ωB97M-V//ωB97X-D3(BJ) predicts that the gas-phase dissociative electron attachment e⁻ + SnMe2Br2 → SnMe2Br⁻ + Br (remark: not checked against measurements) has a thermochemical onset at 0 K of 1.03 eV.
r2SCAN-D4//ωB97X-D3(BJ) gives the gas-phase dissociative ionization e⁻ + tBuCHO → CH3C(CH2)(CH3)CHO + H⁺ + 2 e⁻ (parent molecule: 2,2-dimethylpropanal) a thermochemical onset at 0 K of 17.66 eV.
CCSD(T)//ωB97X-D3(BJ) predicts that F⁺ fragment ion production via e⁻ + CoFCl₂ → CoCl₂ + F⁺ + 2e⁻ in the gas phase (remark: not checked against measurements) has a thermochemical onset at 0 K of 20.22 eV.
r2SCAN-D4//ωB97X-D3(BJ) predicts that the gas-phase dissociative ionization e⁻ + ZnMe(Me-amd) → ZnMe⁺ + Me-amd + 2 e⁻ (Me-amd: N,N'-dimethylacetamidinato) (remark: not checked against measurements) has a thermochemical onset at 0 K of 10.90 eV.
ωB97M-V//ωB97X-D3(BJ) gives electron-impact ion-pair formation from gas-phase AlF₃(C₂H₄) giving AlF₂(C₂H₄)⁺ and F⁻ (remark: not checked against measurements) a thermochemical onset at 0 K of 10.26 eV.
B2GP-PLYP-D3(BJ)//ωB97X-D3(BJ) predicts that the gas-phase dissociative electron attachment e⁻ + Te(SiH3)Cl → Te(SiH3)⁻ + Cl (remark: not checked against measurements) has a thermochemical onset at 0 K of 0.15 eV.
CCSD(T)//ωB97X-D3(BJ) predicts that e + AuCl(NH₃) → NH₃ + AuCl+ + 2e (dissociative ionization, gas phase) (remark: not checked against measurements) has a thermochemical onset at 0 K of 12.39 eV.
CCSD(T)//ωB97X-D3(BJ) predicts that the gas-phase dissociative electron attachment e⁻ + AlH2(SMe) → AlH2⁻ + SMe (remark: not checked against measurements) has a thermochemical onset at 0 K of 2.79 eV.